Calculated properties

Compound & Space group & Method & Result \\
\hline
CsTa2O5F & #33 & r²SCAN & modulus of rigidity 69 GPa; tensile modulus 168 GPa \\
tetragonal InAlN$_2$ & I-42d & r2SCAN+rVV10 & magnetic moment per atom 0.00 μB per atom \\